{"compound": "CuInP2Se6 monolayer with the CuInP2S6 prototype structure", "system": "ε_xx = ε_yy = -2%, relaxed from a polar configuration, dipole along +z", "method": "DFT (LDA)", "remark": "not checked against measurements; another form is lower than the polar one", "lattice constant [Å]": 6.177, "thickness between its outer atomic planes [Å]": 3.49, "out-of-plane 2D polarization (positive upward) [pC/m]": 2.87, "electrostatic potential step (vacuum above minus below) [V]": 0.324, "mean in-plane 2D stress (positive if tensile) [N/m]": -2.22}